Calculated properties

cubic AgIO3 in P2_13 by r²SCAN => formation enthalpy -0.3 eV per atom; vs lab value: AgIO3 (Pca21): formation enthalpy -42.02 kcal/mol (298 K)
orthorhombic CsAuGa in Cmce by r²SCAN => formation enthalpy -0.1 eV per atom
orthorhombic CoGeAs in Pmn2_1 by r²SCAN => formation enthalpy -0.1 eV per atom
monoclinic Sr3Mn5As4Se2 in Cm by r2SCAN+rVV10 => formation enthalpy -1.1 eV per atom
hexagonal Hf3Nb2Ga3Si in P6_3/mcm by r²SCAN => formation enthalpy -0.6 eV per atom
CaY3Au6 in P4/mmm by r²SCAN => formation enthalpy -0.8 eV per atom
monoclinic Rb2Tl2Al3F13 in P2_1/m by r2SCAN+rVV10 => formation enthalpy -3.4 eV per atom
monoclinic CsMoF4 in P2/m by r²SCAN => formation enthalpy -2.8 eV per atom
cubic PrPt2 in Fd-3m by PBE => formation enthalpy -1.0 eV per atom
stibnite Sb2S3 in Pnma by HSEsol => formation enthalpy -0.3 eV per atom; vs lab value: formation enthalpy -36 kcal/mol (298 K)
hexagonal Sc3MgAu2In3 in P-62m, spin polarisation off by r²SCAN => formation enthalpy -0.6 eV per atom
orthorhombic K4CrAgAs2 in Pmma by r2SCAN+rVV10 => formation enthalpy -0.4 eV per atom
orthorhombic B3O4Cl in Cmc2_1 by r²SCAN => formation enthalpy -2.3 eV per atom
orthorhombic Ca2BN2Cl in Pnma by r²SCAN => formation enthalpy -1.8 eV per atom
monoclinic KLiSi2O5 in Cc by PBEsol => formation enthalpy -2.6 eV per atom
hexagonal YbCuSb in P6_3/mmc, spin polarisation off by r²SCAN => formation enthalpy -0.8 eV per atom
Ni4BeAs in Pmn21 by r²SCAN => formation enthalpy -0.2 eV per atom
orthorhombic Pd3Pb2S2 in Cmcm by r²SCAN => formation enthalpy -0.5 eV per atom
orthorhombic BaMn4O5 in Immm by r2SCAN+U => formation enthalpy -2.1 eV per atom
cubic Ag2Se in Pn-3m by PBE => formation enthalpy 0.0 eV per atom; vs lab value: Ag2Se (P212121): formation enthalpy -38 kJ/mol (298 K)
rhombohedral Mn3O(CN2)2 in R-3m by r²SCAN => formation enthalpy -0.6 eV per atom
triclinic K2Zn2W3O12 in P1 by r²SCAN => formation enthalpy -2.2 eV per atom
Cs3Co2Fe2O8 in P1 by r2SCAN+U => formation enthalpy -1.5 eV per atom
Cs3Sb in Pm-3m by PBE => formation enthalpy -0.2 eV per atom